Simulation summary

We ran PET-OMat-S (machine-learned potential) on SrMnCuP2 (I-4m2, tetragonal) (remark: not the ground state) and found that its elastic modulus C44 is 29.68 GPa, its νH is 0.278, its aggregate compressional wave velocity VP is 4.607 km s⁻¹, its vt (polycrystal) is 2.553 km s⁻¹ and its elastic-constant Debye temperature TD is 321.1 K. We ran PET-OMat-S (machine-learned potential) on Hf3Cu2Zn (P4/mmm, tetragonal) and found that its elastic modulus C44 is 53.30 GPa, its νH is 0.377, its aggregate compressional wave velocity VP is 3.731 km s⁻¹, its vt (polycrystal) is 1.659 km s⁻¹ and its elastic-constant Debye temperature TD is 215.6 K. When RbMgTlF4 (I4mm, tetragonal) is calculated with SevenNet-l3i5 (machine-learned potential), the elastic modulus C44 is 9.45 GPa, the νH is 0.285, the aggregate compressional wave velocity VP is 3.155 km s⁻¹, the vt (polycrystal) is 1.729 km s⁻¹ and the elastic-constant Debye temperature TD is 222.2 K. When TiNbSi3C5 (P3m1) is calculated with SevenNet-0 (machine-learned potential), the elastic modulus C44 is 56.30 GPa, the νH is 0.338, the aggregate compressional wave velocity VP is 8.453 km s⁻¹, the vt (polycrystal) is 4.181 km s⁻¹ and the elastic-constant Debye temperature TD is 616.1 K. We ran MACE-MPA-0 (machine-learned potential) on Cd4Sn2SeTe5 (P3m1) and found that its elastic modulus C44 is 18.06 GPa, its νH is 0.329, its aggregate compressional wave velocity VP is 3.162 km s⁻¹, its vt (polycrystal) is 1.597 km s⁻¹ and its elastic-constant Debye temperature TD is 173.0 K. We ran EAM (force field) on FePd5 (P-62m, hexagonal) and found that its elastic modulus C44 is 39.67 GPa, its νH is 0.376, its aggregate compressional wave velocity VP is 4.819 km s⁻¹, its vt (polycrystal) is 2.148 km s⁻¹ and its elastic-constant Debye temperature TD is 297.1 K. When L11 PtPd (R-3m) is calculated with PET-OMAD-S (machine-learned potential), the elastic modulus C44 is 38.18 GPa, the νH is 0.397, the aggregate compressional wave velocity VP is 4.263 km s⁻¹, the vt (polycrystal) is 1.761 km s⁻¹ and the elastic-constant Debye temperature TD is 242.1 K. We ran PET-MAD-S 1.6 (machine-learned potential) on ZrGeO4 (I41/amd) and found that its elastic modulus C44 is 89.89 GPa, its νH is 0.312, its aggregate compressional wave velocity VP is 7.794 km s⁻¹, its vt (polycrystal) is 4.073 km s⁻¹ and its elastic-constant Debye temperature TD is 596.0 K. We ran PET-OMAD-S (machine-learned potential) on YPt2Ag (I4/mmm, tetragonal) and found that its elastic modulus C44 is 72.90 GPa, its νH is 0.329, its aggregate compressional wave velocity VP is 3.990 km s⁻¹, its vt (polycrystal) is 2.016 km s⁻¹ and its elastic-constant Debye temperature TD is 258.8 K. We ran PBEsol on MgHg5S2Te4 (P3m1, trigonal) and found that its elastic modulus C44 is 10.80 GPa, its νH is 0.365, its aggregate compressional wave velocity VP is 2.931 km s⁻¹, its vt (polycrystal) is 1.351 km s⁻¹ and its elastic-constant Debye temperature TD is 144.1 K. We ran MACE-MPA-0 (machine-learned potential) on LiHg2GaTe4 (I-42m, tetragonal) and found that its elastic modulus C44 is 16.14 GPa, its νH is 0.310, its aggregate compressional wave velocity VP is 2.654 km s⁻¹, its vt (polycrystal) is 1.393 km s⁻¹ and its elastic-constant Debye temperature TD is 143.1 K. When SrRhCl6 (R-3m, rhombohedral) is calculated with r²SCAN (remark: doubtful: it relaxed to a cell whose proportions differ from the given one's by over 8%), the elastic modulus C44 is 15.60 GPa and the largest atomic spin magnetic moment is 0.529 μ_B. When ScAgCuCd (F-43m, cubic) is calculated with HSE06, the elastic modulus C44 is 55.78 GPa and the νH is 0.339. We ran PET-OMAD-S (machine-learned potential) on V6TaMo (P4/mmm, tetragonal) and found that its elastic modulus C44 is 10.75 GPa, its νH is 0.445, its aggregate compressional wave velocity VP is 4.795 km s⁻¹, its vt (polycrystal) is 1.511 km s⁻¹ and its elastic-constant Debye temperature TD is 213.5 K. When CGeSi3 (R3m) is calculated with PET-OMat-S (machine-learned potential), the elastic modulus C44 is 56.05 GPa, the νH is 0.255, the HV (empirical estimate) is 8.637 GPa, the aggregate compressional wave velocity VP is 7.184 km s⁻¹, the vt (polycrystal) is 4.121 km s⁻¹ and the elastic-constant Debye temperature TD is 533.7 K. When MgZn2S3 (P3m1, trigonal) is calculated with PET-OMAD-S (machine-learned potential), the elastic modulus C44 is 20.52 GPa, the νH is 0.331, the aggregate compressional wave velocity VP is 5.464 km s⁻¹, the vt (polycrystal) is 2.748 km s⁻¹ and the elastic-constant Debye temperature TD is 336.5 K. We ran r²SCAN on BiInTe2 (R-3m) and found that its elastic modulus C44 is 35.92 GPa, its νH is 0.218, its aggregate compressional wave velocity VP is 2.978 km s⁻¹, its vt (polycrystal) is 1.788 km s⁻¹ and its elastic-constant Debye temperature TD is 182.3 K. We ran PET-OMat-S (machine-learned potential) on In3Al2P3As2 (R3m, rhombohedral) and found that its elastic modulus C44 is 29.87 GPa, its νH is 0.268, its HV (empirical estimate) is 5.084 GPa, its aggregate compressional wave velocity VP is 5.014 km s⁻¹, its vt (polycrystal) is 2.825 km s⁻¹ and its elastic-constant Debye temperature TD is 319.0 K. We ran PBEsol on Cd4Hg2SSe5 (P3m1, trigonal) and found that its elastic modulus C44 is 12.55 GPa, its νH is 0.373, its aggregate compressional wave velocity VP is 3.368 km s⁻¹, its vt (polycrystal) is 1.516 km s⁻¹ and its elastic-constant Debye temperature TD is 168.0 K. When Ti2SiC (R3m) is calculated with PET-OMat-S (machine-learned potential), the elastic modulus C44 is 111.0 GPa, the νH is 0.233, the aggregate compressional wave velocity VP is 8.374 km s⁻¹, the vt (polycrystal) is 4.944 km s⁻¹ and the elastic-constant Debye temperature TD is 693.5 K. When Zr3CuAl3Sn2 (P-62m) is calculated with PET-MAD-S 1.6 (machine-learned potential), the elastic modulus C44 is 62.86 GPa, the νH is 0.302, the aggregate compressional wave velocity VP is 5.181 km s⁻¹, the vt (polycrystal) is 2.760 km s⁻¹ and the elastic-constant Debye temperature TD is 343.1 K. We ran PBEsol on AgIn5S4Se4 (P-42m, tetragonal) and found that its elastic modulus C44 is 17.85 GPa, its νH is 0.290, its aggregate compressional wave velocity VP is 3.127 km s⁻¹, its vt (polycrystal) is 1.701 km s⁻¹ and its elastic-constant Debye temperature TD is 189.7 K. When AgSc2AsSe2 (I-4m2, tetragonal) is calculated with PET-OMat-S (machine-learned potential), the elastic modulus C44 is 7.86 GPa, the νH is 0.438, the aggregate compressional wave velocity VP is 3.671 km s⁻¹, the vt (polycrystal) is 1.217 km s⁻¹ and the elastic-constant Debye temperature TD is 135.2 K. We ran PET-OMAD-S (machine-learned potential) on Mg2Zn2S3Te (P3m1, trigonal) and found that its elastic modulus C44 is 17.59 GPa, its νH is 0.337, its aggregate compressional wave velocity VP is 4.783 km s⁻¹, its vt (polycrystal) is 2.374 km s⁻¹ and its elastic-constant Debye temperature TD is 278.9 K. We ran PET-OMat-S (machine-learned potential) on ZrTi2Pd3Si3 (P3m1, trigonal) and found that its elastic modulus C44 is 52.19 GPa, its νH is 0.320, its aggregate compressional wave velocity VP is 5.950 km s⁻¹, its vt (polycrystal) is 3.063 km s⁻¹ and its elastic-constant Debye temperature TD is 393.0 K. We ran PET-MAD-S 1.6+D3(BJ) (machine-learned potential) on ordered In0.4Ga0.6Sb (I-4m2, tetragonal) and found that its elastic modulus C44 is 32.09 GPa, its νH is 0.278, its HV (empirical estimate) is 3.682 GPa, its aggregate compressional wave velocity VP is 3.747 km s⁻¹, its vt (polycrystal) is 2.077 km s⁻¹ and its elastic-constant Debye temperature TD is 219.8 K. We ran MACE-MPA-0 (machine-learned potential) on Ge4MgSSe4 (R3m, rhombohedral) and found that its elastic modulus C44 is 9.28 GPa, its νH is 0.292, its aggregate compressional wave velocity VP is 3.131 km s⁻¹, its vt (polycrystal) is 1.696 km s⁻¹ and its elastic-constant Debye temperature TD is 199.9 K. When InAl4P4As (R3m, rhombohedral) is calculated with MACE-MPA-0 (machine-learned potential), the elastic modulus C44 is 33.83 GPa, the νH is 0.304, the HV (empirical estimate) is 5.948 GPa, the aggregate compressional wave velocity VP is 6.679 km s⁻¹, the vt (polycrystal) is 3.541 km s⁻¹ and the elastic-constant Debye temperature TD is 418.7 K. When Hf2PdCu3 (P4mm) is calculated with PET-OMAD-S (machine-learned potential), the elastic modulus C44 is 59.64 GPa and the νH is 0.364. When In6PBi4Sb (P3m1, trigonal) is calculated with PET-MAD-S 1.6 (machine-learned potential), the elastic modulus C44 is 15.67 GPa, the νH is 0.297, the aggregate compressional wave velocity VP is 3.108 km s⁻¹, the vt (polycrystal) is 1.671 km s⁻¹ and the elastic-constant Debye temperature TD is 168.9 K. We ran EAM (force field) on TaMo5 (P-3m1) and found that its elastic modulus C44 is 117.0 GPa, its νH is 0.307, its aggregate compressional wave velocity VP is 5.980 km s⁻¹, its vt (polycrystal) is 3.153 km s⁻¹ and its elastic-constant Debye temperature TD is 417.1 K. When Mg3Cu2In (P4/mmm, tetragonal) is calculated with MACE-MPA-0 (machine-learned potential), the elastic modulus C44 is 27.43 GPa, the νH is 0.296, the aggregate compressional wave velocity VP is 4.076 km s⁻¹, the vt (polycrystal) is 2.195 km s⁻¹ and the elastic-constant Debye temperature TD is 277.9 K.